1. NH2/NH-terminated β-Si3N4(10-10) (4.5 NH2 nm⁻², 4.5 NH nm⁻²), band of the wag of NH2 bonded to Hf and Si (mixed with the twist of NH2 bonded to Hf and Si; one mode per cell) at the reacting site after the step N-H* + HfCl4 → N-HfCl3* + HCl, in-plane cell area of 1.3 nm²: rev-vdW-DF2 (remark: such values missed their lab check in r2SCAN+rVV10; the product may have lower forms) harmonic normal-mode frequency 959 cm⁻¹
2. gaseous AsCl2(NHMe), name: dichloro(methylamino)arsine: binary-encounter-Bethe (BEB) theory on Hartree-Fock orbitals with an ωB97M-V threshold (remark: this method missed its lab check) maximum total electron ionization cross section σ_max 14.6 Å²
3. hydroxylated monoclinic ZrO2(-111), with 4.5 bridging OH per nm², intact adsorbed HfF4, coverage 0.75 per nm²: r2SCAN on r2SCAN+rVV10 geometries (remark: a bond of the surface opens) ΔVL on adsorption with respect to the adsorbate-free substrate 0.82 eV
4. amorphous In-Ga oxide (In:Ga = 3:1), O atom (bonded to 3 In and 1 Ga; 3.30 Å from the defect) at an O vacancy holding two H (charge +2; as one H on metal and a hydroxyl; the missing O was bonded to 3 In and 1 Ga; nearest metals In at 2.1 Å, Ga at 2.2 Å, In at 2.2 Å, In at 2.5 Å and In at 3.4 Å): LAK on r2SCAN geometries (remark: such values missed their lab check; a learned potential made the glass) C_Q(¹⁷O) -3.05 MHz
5. N absorbed interstitially just under the Al-terminated Al3Ta(110) surface, least tightly bound of 3 adsorbed N per cell (4.3 per nm²), incorporated at its most favorable site 2.15 to 5 Å into the slab, with the others kept on the surface: rev-vdW-DF2 maximum host displacement Δr_max due to all N atoms in the cell 0.34 Å, substrate deformation energy per supercell caused by all its N atoms 1.21 eV
6. free-standing graphene sheet with one H atom on it and a V_6 pore (one missing hexagon) whose 6 edge atoms are replaced by O, at its landing site: RPBE-D3(0) on r2SCAN+rVV10 geometries total m_spin 1 μ_B
7. α-cristobalite SiO2(101) with 4.9 single silanols per nm², band of the Si-O stretch of O bonded to Si and Y (the lower in wavenumber of 2 such; one mode per cell) at the reacting site before the step Y-O-H* + HfCl4 → Y-O-HfCl3* + HCl (earlier: YCp3 binds at O-H and loses Cp as CpH, then H2O replaces the grafted group's Cp with OH, releasing CpH (twice)), 1.6 nm² cell: rev-vdW-DF2 (remark: one OH had gained or lost an atom beforehand, which the equation doesn't show) mean internuclear distance r of the bonds taking part in the stretch 1.599 Å
8. bare monoclinic HfO2(001), ordered monolayer of the thiol C6H5F9S (R-SH → RS* + H*, R = 1H,1H,2H,2H-perfluorohexyl, H* on a surface anion), 3.79 molecules per nm², 1 per cell: rev-vdW-DF2 (remark: not checked against measurements; the surface may rebuild to a lower form) ΔE_rxn per molecule (vs uncoated surface + gas, negative if favourable) -1.94 eV, reaction energy per unit area relative to the uncoated surface and gas-phase molecules (negative = favorable) -7.4 eV/nm²
9. non-crystalline In–Ga–Zn oxide with [In]:[Ga]:[Zn] = 5:1:6, O atom (bonded to 1 In and 2 Zn at 1.86 to 2.03 Å), non-defective cell, melt-quench realization 5: HSE06 on r2SCAN geometries (remark: such values missed their lab check; a learned potential made the glass) C_Q(¹⁷O) 4.40 MHz
10. cubic MgZn7Se8 [F-43m], interstitial silicon (Si_i), atomically ordered alloy: r2SCAN meta-GGA minimum Si–Se interatomic distance in charge state +2 2.59 Å, minimum Si–Zn interatomic distance in charge state 0 2.24 Å, minimum Si–Se interatomic distance in charge state -1 2.27 Å
11. zinc oxide, K incorporated on the Zn sublattice, charge 0, spin 1/2, about Cs symmetry, nucleus: Zn with 4 O at 1.94 to 2.07 Å, 2.07 Å from the atom with the most spin: HSE06 hybrid DFT C_Q(⁶⁷Zn) 27.6 MHz, nuclear quadrupole coupling asymmetry η 0.26, local spin population from Voronoi analysis 0.004 electrons, site-projected net spin of s character (PAW sphere) -0.003 electrons, net p-electron spin within the atom's projector augmented-wave sphere -0.006 electrons, N_d↑ − N_d↓ in the atom's PAW sphere 0.013 electrons
12. freestanding ZrO2 membrane with (111) faces and 6 cation layers, derived from the polar oIII polymorph (Pca2_1), P along c, 1 × (+OH⁻ positive face, +H⁺ negative face), 2 Y-for-Zr substitution and 1 V_O per 46 Å² surface cell, dopants in the first cation layer at the P-tail face: one-shot HSE06 on r2SCAN+rVV10 orbitals and geometries (remark: the same calculation in r2SCAN+rVV10 missed its lab check; includes a lasting rearrangement of the host) E_seg(Y) relative to the slab's central layers (negative means segregation is preferred) -0.636 eV per Y